Crystal; Space group; Theory; Remark; net spin moment [μ_B/atom]; measured
Cu2ZnSnTe3Se; #8; HSE06; -; 0.00; -
LaMnInO5; Pbam; r²SCAN+U; the magnetic order is undecided; 0.38; -
Ca2Pd6As3 (calcium palladium arsenide); #189; r2SCAN; -; 0.00; -
CuPt2Se4 (copper platinum selenide); #227; r²SCAN+rVV10; -; 0.00; -
Ta-Mo compound Ta3Mo5; #71; r2SCAN; -; 0.00; -
MgMnGe (magnesium manganese germanide); #129; r2SCAN; -; 0.00; -
Nd2N (neodymium nitride); #166; r2SCAN; 4f moments left out; 0.23; -
Sr-celsian (strontium aluminosilicate); #15; r2SCAN; -; 0.00; -
Ca-Cu compound CaCu; #11; r2SCAN; -; 0.00; -
Ti3SnN (titanium tin nitride); #63; r2SCAN; -; 0.00; -
Cu2CdSnTeS3; #8; HSE06; -; 0.00; -
FeCoB2 (iron cobalt boride); #11; r2SCAN; -; 0.00; -
Mo2Si (molybdenum silicide); #162; r2SCAN; -; 0.00; -
L12 FePd3; #221; r2SCAN; -; 1.11; saturation moment per atom = 1.06 μB (Cu3Au type, 300 K)
Zr2Ni2Pd; Immm; r2SCAN; -; 0.00; -
CdIn2SiAs4; #121; HSE06+D3; -; 0.00; -